Computed values

lutetium orthotantalate (P2/c), O-site S (SO) (4-fold site), 1 in 16 | MACE-MPA-0 (machine-learned potential) | ΔE_sub: 4.60 eV
Pb3Sn3S2Se4 (P-3m1) | HISS | calculated minimum vertical band gap: 0.283 eV
VMoSb4 (Cm), Sb-site Bi (Bi_Sb) (next to 2 Mo, 3 Sb and 1 V), 1 in 24 | r2SCAN+SOC | electronic density of states near the Fermi level (within about 0.4 eV): 0.492 states/eV per atom
Rh2AgZn3 (P4/mmm), neutral Ag antisite on the Zn site (AgZn) (next to 4 Ag, 4 Rh and 6 Zn), 24-atom cell, from the pure elements | DFT (PBEsol) | formation energy E_f: 1.15 eV
Hf2TiTe6, neutral Te vacancy (next to 3 Hf) in a sheet, 27-atom cell | rev-vdW-DF2 | electronic density of states near the Fermi level (within about 0.4 eV): 0.531 states/eV per atom
LaY4Se5 (R-3m), neutral N at an interstitial site (N_i), 30-atom cell, from the pure elements | PET-OMat-S (machine-learned potential) | formation energy E_f: -1.18 eV
TiCuAl4 (I4/mmm) | DFT (PBEsol) | electronic density of states near the Fermi level (within about 0.4 eV): 0.822 states/eV per atom
Zr4BTe4 (C2/m), (010) surface, 7.5 Å film | DFT (PBEsol) | electron work function: 4.14 eV
K4CuAgSb2 (C2/m) | SevenNet-l3i5 (machine-learned potential) | G_VRH: 7.05 GPa | VRH Young's modulus: 18.37 GPa | largest normal-mode wavenumber at the simulation cell's Brillouin-zone center: 237.7 cm-1 | ΔH_mix relative to K2AgSb (Cmcm) and K2CuSb (Cmcm): 2.996 meV per atom | isotropic Poisson ratio (VRH): 0.303 | speed of sound (longitudinal, polycrystalline): 2.680 km s⁻¹
Ru3CoAl4 (P4/mmm), Co-site Ni (NiCo), 1 in 4 | DFT (PBEsol) | electronic density of states near the Fermi level (within about 0.4 eV): 0.677 states/eV per atom
BaAgCuSb2, (100)-cut slab, about 7 Å thick (on the ordered crystal's own axes), with Co for the outermost Cu | HISS (remark: doubtful) | electron work function: 4.03 eV
(11-20)-oriented Y2PTe surface (P6_3/mmc), 8.1 Å film | hybrid DFT (HSE06) (remark: doubtful: it includes the strain energy of another functional's geometry) | surface energy per unit area: 1.15 J m-2